Computed values

Crystal; Symmetry; Case; Functional; Remark; Result
CsKNa₂Mg₄Bi₄; I4mm, No. 107; -; r²SCAN; -; volume 34.3 Å³/atom
W₂Mo₂Se₃Te₅; P3m1, No. 156; under biaxial strain of -1.5% in the (0001) plane; optB88-vdW; -; computed smallest direct gap 0.839 eV
AlGa₂N₂P; Imm2, No. 44; -; SevenNet-l3i5 (machine-learned potential); -; elastic Debye temperature 454.7 K
MgIn₂Se₄; I422, No. 97; P = 4 GPa; TM; -; volume 23.3 Å³/atom
TaRu8; I4/mmm; +1% uniaxial strain along [001]; MVS; -; density of states within about 0.2 eV of the Fermi level 1.132 states/eV per atom
Co₂Pt₃Pd₂; C2/m, No. 12; antiferromagnetic order between adjacent (010) planes; WC; -; net moment 0.00 μB/atom
Ag₄CuAl₅; P4/mmm, No. 123; lattice fixed to that of Rh₄CuAl₅; r²SCAN; doubtful: two programs disagree under PBEsol; "refractive index at 193 nm 0.817; extinction coefficient at 193 nm 1.656"
Cd₅ZnSTe₅; P3m1, No. 156; -; r²SCAN; -; "lattice constant a 4.496 Å; lattice constant c 22.20 Å; density 5.543 g/cm³; mean distance to the nearest neighbour 2.717 Å"
Au₂Cu₂SnBi; Cmcm, No. 63; -; r²SCAN; -; "density 12.24 g/cm³; mean distance to the nearest neighbour 2.692 Å; lattice constant a 6.005 Å; lattice constant b 12.76 Å; lattice constant c 6.010 Å"
InAl₇N₂As₆; Pmm2, No. 25; -; PET-OMAD-S (machine-learned potential); -; bulk modulus 76 GPa
NiPtAg₁₂; P1̄, No. 2; -; EAM (force field); -; "shear modulus (Hill average) 35.42 GPa; Young's modulus (Hill average) 95.85 GPa; Poisson's ratio (Hill average) 0.353; longitudinal speed of sound in a polycrystal 3.732 km/s; transverse speed of sound in a polycrystal 1.778 km/s; elastic Debye temperature 234.4 K"
Be2Zn3S5; R3m; at 5 GPa; r²SCAN; -; volume 16.6 Å³/atom
C₁₄H₂₄Pb₂; C2/m, No. 12; -; LDA; doubtful; hole mass (harmonic mean over directions) 3.512 m_e
Y₄InS₃; I4/mmm, No. 139; -; HSE06; -; volume 23.3 Å³/atom
RbBi₂NbSe₆; C2/m, No. 12; -; r²SCAN; -; hole mass (harmonic mean over directions) 0.649 m_e
BaSrCa2Bi2O; I4mm; -; r²SCAN; -; computed band gap 0.96 eV
C18H10Cl2O2Se2; P-1; -; MACE-MPA-0+D3(BJ) (machine-learned potential); -; bulk modulus 18 GPa
Sc₄Mn₂Fe₂Si₃Ge; Pm, No. 6; under biaxial strain of +1.5% in the (010) plane; r²SCAN; -; "longest distance from Ge to its first shell of neighbours 2.806 Å; strain normal to the (010) plane -1.514 %"
NiCuGaAl; F4̄3m, No. 216; -; PBEsol; without LO-TO splitting; top optical phonon 287 cm-1
Mn₂GeSe₄; I4̄2m, No. 121; -2.4% [001] uniaxial strain; HLE16; -; net moment 0.00 μB/atom
Pb₅SnS₅Te; P3m1, No. 156; under biaxial strain of -0.5% in the (0001) plane; r²SCAN+rVV10; -; strain normal to the (0001) plane 0.541 %
Ba₂UCdO₆; Fm3̄m, No. 225; -; HSE06; doubtful; hole mass (harmonic mean over directions) 1.083 m_e
CoPdAs; F4̄3m, No. 216; -; r²SCAN; -; volume 14.8 Å³/atom
Mg2YSbO6; R3; +3.6% shear strain between [0001] and [1-100]; r²SCAN; -; mean electron mass 0.46 m_e